First-principles data

Formula; System; Theory; Remark; Surface excess energy per unit area relative to the parent crystal and gaseous HCl at 0 K, averaged over both sides [J/m^2]; Formation energy relative to monoclinic P21/c bulk and gas-phase HCl at 0 K [meV per cation]
unsupported (110) nanosheet comprising 6 cationic layers of t-HfO₂ (P42/nmc); indexed on a 3.6 × 3.6 × 5.2 Å cell, with 1 HCl taken up on each face per 26 Å² cell; one-shot HSE06 on r2SCAN+rVV10 orbitals and geometries; "not checked against measurements; the film left that phase as it relaxed, and what it became depends on the search"; -0.005; 154.1